Formula & Symmetry & System & Theory & Remark & Result \\
\hline
hexagonal ordered Ba₀.₅Ca₀.₅As & P6̄m2, no. 187 & +1% uniaxial strain along [1-100] & DFT (LDA) & without LO-TO splitting & highest optical phonon frequency at Γ 228 cm^-1 \\
InAl7N5As3 & Pm & - & MACE-MPA-0 (machine-learned potential) & - & formation energy from the elements -0.65 eV atom⁻¹ \\
tetragonal KRb₃Pt₂H₄ (potassium rubidium platinum hydride) & P4̄m2, no. 115 & - & HSE06+BSE & - & Eb (lowest direct exciton) 1.319 eV; spectral position of the lowest-energy bright exciton 1.781 eV \\
Ca2In3GaTe8 & Pm & +3.6% biaxial strain in the (010) plane, other dimensions held & DFT-PBEsol & - & ΔE vs. the undeformed cell 17.53 meV/atom; average in-plane stress (tensile positive) 2.204 GPa \\